Computed values

NpSi3 in P4/mmm, biaxially strained by +0.8% in the (001) plane by GGA-PBEsol => volume per atom 16 Å³/atom
SrKSb in P4/nmm by GGA-PBEsol (remark: without LO-TO splitting) => maximum zone-center phonon frequency (no LO-TO splitting) 140 cm-1
BaPbIrGe2 in I4mm by GGA-PBEsol => compression modulus 84 GPa
Mg2AgGaSeO3 in Cm by SevenNet-0 (machine-learned potential) => volume per atom 16 Å³/atom
LaCo6As2 in P4/mmm by r²SCAN (remark: doubtful) => formation enthalpy -0.4 eV per atom
Nb2Mg3O8 in C2/m by HSE => calculated band gap 5.9 eV
Kr (krypton) in Fm-3m, at 4.5 GPa by HSE06+BSE => Eb (lowest direct exciton) 0.922 eV, lowest optically allowed excitonic transition energy 8.129 eV, n(589 nm) with excitonic effects 1.697 [observed: Kr (solid, Fm-3m): exciton binding energy 1.53 eV (depends on the exciton model applied); Kr (solid, Fm-3m) at ambient pressure: refractive index 1.367 (at 589 nm, 67 K)]
Ni2Co2Fe3Mn in Amm2 by MEAM (force field) => lowest optical-branch frequency at the BZ center (negative for an imaginary mode) 37.55 cm-1
AuNi2Zn9 in P4/mmm by GGA-PBEsol => density of states within about 0.4 eV of the Fermi energy 0.307 states/eV per atom
BiNa in P63/mmc by GGA-PBEsol (remark: doubtful) => density of states within about 0.2 eV of the Fermi energy 0.460 states/eV per atom
Pd6CuCr in P4/mmm by MACE-MPA-0 (machine-learned potential) (remark: not the ground state) => volume per atom 15 Å³/atom
SnPdU in P6/mmm by HISS => calculated band gap 0.0 eV [observed: SnPdU (GaGeLi type, P63mc): band gap 0 eV (a metal, no gap)]
Ni3AgSn2Sb in Cm, at 12 GPa by r²SCAN => volume per atom 16 Å³/atom
Al3Ga4Sb2As5 in R3m by PET-OMAD-S (machine-learned potential) => compression modulus 58 GPa
ordered KPbAs0.5P0.5 in R3m by r²SCAN => volume per atom 33 Å³/atom
Pb4SrTe2Se3 in Cm by HSE => volume per atom 32 Å³/atom
Ru3WNb2Ti2 in P4mm by rMS-RPBEl => density of states within about 0.2 eV of the Fermi energy 0.510 states/eV per atom
AlNb2CrC3 in R3m, same cell size and shape as TiNb2AlC3 by GGA-PBEsol => magnetization M 0.1 μB per atom
Sr3CdPtO6 in R-3c by GGA-PBEsol => formation enthalpy -2.1 eV per atom
CsKZnPb in Ama2 by GGA-PBEsol => lowest optical-branch frequency at the BZ center (negative for an imaginary mode) 29.82 cm-1
Pb7S2SeTe4 in R3m by r²SCAN (remark: doubtful: the result may have an error that comes from the set-up or the analysis) => average first-shell bond length around the Pb site 3.151 Å
PtPdSi in Amm2, +1.5% uniaxial strain along [100] by r²SCAN => volume per atom 14 Å³/atom
PdCo3Fe in P-1 by GGA-PBEsol => calculated band gap 0.0 eV
GaNiLa2O6 in C2/m, FM by r²SCAN => magnetization M 0.1 μB per atom